* CdGaAsS in R3m: DFT-r2SCAN mean Bader basin volume (Cd) 21.3 Å³, mean Bader basin volume (Ga) 16.1 Å³, mean Bader basin volume (As) 30.5 Å³, mean Bader basin volume (S) 27.8 Å³
* TiTeSe4 in Imma: r2SCAN+rVV10 mean Bader basin volume (Ti) 9.8 Å³, mean Bader basin volume (Te) 21.3 Å³, mean Bader basin volume (Se) 30.8 Å³
* RuPd$_{4}$Al$_{5}$ in P4/mmm: DFT-r2SCAN mean Bader basin volume (Ru) 22.9 Å³, mean Bader basin volume (Pd) 21.5 Å³, mean Bader basin volume (Al) 6.2 Å³
* PtP2O7 in P-1: DFT-r2SCAN mean Bader basin volume (Pt) 12.1 Å³, mean Bader basin volume (P) 2.8 Å³, mean Bader basin volume (O) 14.5 Å³